Simulation summary

ZnSnP2 in P-4m2, +1.6% biaxial strain in the (001) plane, other dimensions held by SCAN → strain energy 5.994 meV/atom, ⟨σ$_{∥}$⟩ (tension positive) 2.754 GPa
Al$_{3}$PSb$_{2}$ in Imm2, (001) in-plane biaxial strain of +4.5% by PET-OMat-S (machine-learned potential) → strain energy 27.51 meV/atom, ⟨σ$_{∥}$⟩ (tension positive) 3.488 GPa